First-principles data

1. AlAs (F-43m), As knock-on, E_PKA = 29.7 eV, one run, T = 0 K, 144 atoms, CN = 4 (Al), initial velocity along [-0.2 -1 -0.57], 29° off the PKA→bonded neighbor vector, impact parameter b = 1.2 Å to Al 2.1 Å ahead: r2SCAN molecular dynamics potential energy relative to the perfect crystal at 675.39 fs 16.32 eV